* MnIr<sub>6</sub>In<sub>5</sub> in Cmmm: r2SCAN meta-GGA density of states at the Fermi level 0.19 per eV per atom
* LaCu<sub>5</sub>Zn<sub>7</sub> in Imm2: r2SCAN meta-GGA orbital-resolved DOS at E<sub>F</sub> for La 5d (eV⁻¹ per La atom) 1.74, orbital-resolved DOS at E<sub>F</sub> for La 4f (eV⁻¹ per La atom) 0.10, orbital-resolved DOS at E<sub>F</sub> for Cu 3d (eV⁻¹ per Cu atom) 0.13, orbital-resolved DOS at E<sub>F</sub> for Zn 3d (eV⁻¹ per Zn atom) 0.010
* TiS<sub>2</sub> in P6<sub>3</sub>/mmc: r2SCAN+rVV10 (remark: elastically unstable) D<sub>calc</sub> 2.93 g/cm^3; vs observed: TiS2 (hexagonal, P-3m1): density 3.22 g/cm³
* BaV10O15 in Cmce: r2SCAN+U number of 5p electrons per barium atom in filled states 5.9, band center ε_5p − E<sub>VBM</sub> of occupied Ba states -12.93 eV, number of 3d electrons per vanadium atom in filled states 3.2, band center ε_3d − E<sub>VBM</sub> of occupied V states -2.47 eV, number of 2p electrons per oxygen atom in filled states 5.0, band center ε_2p − E<sub>VBM</sub> of occupied O states -4.89 eV